Calculated properties

AuPd2InSn2 (space group P-3m1) was studied in optPBE-vdW (remark: doubtful: it includes the strain energy of another functional's geometry), where its E$_{form}$ equals -0.24 eV/atom.